[DFT (r2SCAN)] magnesium zinc oxide MgZnO2 (space group Pmc2_1), rhodium atom occupying a zinc lattice site, alloy with ordered site occupancies: distance from the Rh atom to its nearest neighbour, O (charge 0) = 2.13 Å, displacement of the Rh atom from the lattice site (charge 0) = 0.06 Å